PBEsol+DMFT run on Co4Sc3V (R-3m, rhombohedral) finished: largest persistent d-electron local moment in the paramagnet = 0.568 μB, max. instantaneous d moment = 2.025 μB, QP mass enhancement = 1.778
hybrid DFT (HSE06) run on Hg2Mg2SSe3 (R3m, rhombohedral), uniaxial strain ε = -0.75% along [1-100] finished: ⟨ε_⊥⟩ = 0.266 %